Computed values

With BEEF-vdW on rescaled rev-vdW-DF2 geometries, we obtain for Pt in place of one Si atom 0.6 Å below the Si-terminated C54-TiSi2(111) surface (axes a < b < c) (remark: the same calculation in rev-vdW-DF2 missed its lab check on pure metals; the clean surface is partly reconstructed; metastable, as a structure with a displaced host atom lies lower) an E$_{f}$(Pt_Si) with respect to solid Pt and Si of 0.15 eV and an impurity segregation energy, E(this site) − E(same site type 4.4 Å deep) of -0.27 eV.
Calculations on an O atom (bonded to 3 In and 1 Zn; 3.12 Å from the defect) at interstitial H (charge -1; as a hydroxyl; nearest metals In at 2.6 Å, In at 2.6 Å, Zn at 2.7 Å, Zn at 2.8 Å and Zn at 3.0 Å) in amorphous mixed oxide of indium, gallium and zinc in the atomic proportions 2:1:2 with r²SCAN (remark: not checked against measurements; a learned potential made the glass; it may ionize in a larger cell; metals trap two of the electrons, and in HSE06 such forms are almost never as stable as charge +1; includes a lasting rearrangement of the glass; without the cell's charged background, about 0.2 eV higher per unit of positive charge; with the core hole its sign may differ) yield an O 1s BE shift (initial state only) vs. mean O BE of the defect-free film of 0.00 eV and a change in the atom's initial-state O 1s binding energy on introducing the defect of -0.12 eV.